According to LAK on r2SCAN geometries, an O atom (bonded to 2 In and 2 Ga; 3.88 Å from the defect) at an O vacancy (charge 0; the missing O was bonded to 1 In and 2 Ga; nearest metals In at 1.8 Å, Ga at 1.8 Å, Ga at 2.7 Å, Ga at 3.0 Å and In at 3.6 Å) in amorphous In-Ga-O with In:Ga = 2:1 (remark: such values missed their lab check; a learned potential made the glass; the structure isn't a minimum in HSE06; it may ionize in a larger cell) has a ¹⁷O quadrupolar coupling constant C_Q of 1.65 MHz.